Computed values

monoclinic HfO2(-111) fluorinated to 18.3 F atoms/nm², surface Hf atom (bonded to 3 O and 4 F, and to F of the adsorbate; 2.2 Å below the adsorbate-free surface's top heavy atom) beside intact adsorbed WF6, coverage 0.76 per nm² / r2SCAN on r2SCAN+rVV10 geometries (remark: the surface is metastable, as it has a lower form; a bond of the surface opens) / Bader charge on Hf in the ground state 2.72 e / final-state partial charge on Hf from Bader analysis, including the charge of the core hole 2.92 e